Compound	Case	Method	Remark	C_Q(⁶⁷Zn) [MHz]	Asymmetry ηQ of the quadrupole coupling tensor
amorphous InGaZnO4 of low density (5.24 g/cm³)	Zn atom (bonded to 5 O; to 4 O without the defect; 2.49 Å from the defect) at interstitial H (charge -1; as a hydroxyl; nearest metals Ga at 2.4 Å, Zn at 2.5 Å, Ga at 2.6 Å, Zn at 2.6 Å and Zn at 3.0 Å)	r2SCAN	such values missed their lab check; a learned potential made the glass; metals trap two of the electrons, and in HSE06 such forms are almost never as stable as charge +1; includes a lasting rearrangement of the glass	23.0	0.19